First-principles data

The reaction [C4H10N]* + HfCl4 → Cl* + [C4H10N]HfCl3 at a full inhibitor layer of butylamine (bound by BuNH2 + OH* → C4H10N* + H2O; 4.2 per nm²), less one molecule per cell, on a-HfO2 (6.7 OH/nm²) (simulation cell cross-section 1.19 nm²) was studied in r²SCAN+rVV10 (remark: not checked against measurements; one patch of a glass that a learned potential made), where its reaction energy from the separated reactants to the separated products equals -0.23 eV.

H2* dissociation to 2 H* on CH/Ir(111) at a coverage of 7.8 CH/nm² (cell cross-section 1.03 nm^2) was studied in rev-vdW-DF2 (remark: not checked against measurements), where its reaction energy with each species adsorbed separately equals -0.56 eV.

the reaction Mo(CH3C(CH2)(CH3)N)((CH3)3CN)(N(CH3)2)2* → Mo((CH3)3CN)(N(CH3)2)2* + CH3C(CH2)(CH3)N* on Mo(110) was studied in rev-vdW-DF2 (remark: this method puts whole depositions too far uphill), where its reaction energy with each species adsorbed separately equals -1.55 eV.

Within RPBE//rev-vdW-DF2, the surface reaction W(CH3)2(CH)_ads → W(CH3)2_ads + CH_ads over W(110) (remark: this method puts whole depositions too far uphill) is found to have a reaction energy with each species adsorbed separately of -0.39 eV.

Within RPBE//rev-vdW-DF2, the reaction Mo((CH3)3CN)(N(CH3)2)* → Mo((CH3)3CN)* + N(CH3)2* on Mo/N-terminated β-Mo2N(001) (remark: this method puts whole depositions too far uphill; the program warned about an electronic state) is found to have a reaction energy with each species adsorbed separately of 1.15 eV.

The reaction O-H* + PH3 → O-PH2* + H2 on a-SiO2 (4.1 OH/nm²) (simulation cell cross-section 1.45 nm²) was studied in HSE06-D3(BJ)//r²SCAN+rVV10 (remark: not checked against measurements; one patch of a glass that a learned potential made; the slab has a lower form), where its ΔE_r for forming the adsorbed products from the non-interacting reactants equals 0.03 eV, its reaction energy from the separated reactants to the separated products equals 0.10 eV and its by-product desorption energy equals 0.07 eV.

The reaction AsH3(g) → AsH2* + H* (dissociative adsorption) at the two atoms of one dimer (bare Si and bare Si) on clean Si(001)-2×1, with one P atom just under the site (2.36 nm² cell) was studied in HSE06-D3(BJ)//r²SCAN+rVV10 (remark: not checked against measurements; its electronic state is in doubt), where its reaction energy relative to the separated reactants equals -2.73 eV.

the reaction CNC(CH2)NC* → CH2CNC* + CN* on Ru(0001) precovered with 3.9 CN per nm² (1.02 nm² cell) was studied in rev-vdW-DF2 (remark: not checked against measurements; the layer rearranges into a higher form than its reference, and a lower one may exist), where its reaction energy with each species adsorbed separately equals 0.66 eV.

Within rev-vdW-DF2, SiH3SiH2SiH2* → SiH2SiH2* + SiH3* on the Si-terminated TiSi(210) surface (b < c < a) (remark: not checked against measurements; an adsorbate has partly split) is found to have a reaction energy with each species adsorbed separately of -0.28 eV.

Within r²SCAN+rVV10, the reaction N-H* + Hf(OtBu)4 → N-Hf(OtBu)3* + tBuOH (Hf(OtBu)4 = tetrakis(tert-butoxo)hafnium) on β-Si3N4(0001) with 6.0 × 10¹⁴ cm⁻² OH and 6.0 × 10¹⁴ cm⁻² NH (simulation cell cross-section 1.50 nm²) (remark: not checked against measurements; the slab has a lower form) is found to have a reaction energy from the separated reactants to the separated products of -0.33 eV.

The reaction MoCp2H2 → MoH(C5H5)2* + H* (MoCp2H2 = bis(cyclopentadienyl)dihydridomolybdenum) on bare Cu(111) (0.88 nm² cell) was studied in rev-vdW-DF2//r²SCAN+rVV10 (remark: not checked against measurements), where its ΔE_r for forming the adsorbed products from the non-interacting reactants equals -0.66 eV.

The reaction SiH3* → SiH2* + H* (decomposition of an adsorbed fragment; the group's H moves to a surface Si atom that is three or more bonds from its site, and its Si atom bonds to a surface Si atom that is two bonds from its site) at the two atoms of one dimer (Si-SiH3 and Si-H) on otherwise clean Si(001)-2×1, strained by −3.0% in its plane (2.22 nm² cell) was studied in RPBE//r²SCAN+rVV10 (remark: not checked against measurements; a state with two lone dangling bonds may have a lower, spin-polarized form), where its reaction energy (ΔE_rxn) equals -0.20 eV.

Within optB88-vdW//rev-vdW-DF2, the reaction Co(tmeda)* → Co(CH3N(CH2)CH2CH2N(CH3)CH3)* + H* on Co/Si-terminated CoSi(100) (tmeda: tetramethylethylenediamine) (remark: this method puts whole depositions too far uphill) is found to have a reaction energy with each species adsorbed separately of -0.14 eV.

the reaction W(OH)F4* + H* → WF4* + H2O* on Si-terminated tetragonal WSi2(112) was studied in optB88-vdW//rev-vdW-DF2 (remark: this method puts whole depositions too far uphill), where its reaction energy with each species adsorbed separately equals 1.39 eV.

Within r²SCAN+rVV10//rev-vdW-DF2, CH3N(CH)CH2CN(CH3)CH3* → CH3N(CH)CH2CN(CH2)CH3* + H* on Co(0001) (remark: not checked against measurements; its magnetic state may differ from rev-vdW-DF2's) is found to have a reaction energy with each species adsorbed separately of -0.14 eV.

Within HSE06-D3(BJ)//r²SCAN+rVV10, the reaction B2H6 → B2H6* (in which its B-H bond parts) on a-Al2O3 (7.2 OH/nm²) (simulation cell cross-section 1.11 nm²) (remark: not checked against measurements; one patch of a glass that a learned potential made; other bonds change too; the slab has a lower form) is found to have a ΔE_r for forming the adsorbed products from the non-interacting reactants of -0.98 eV.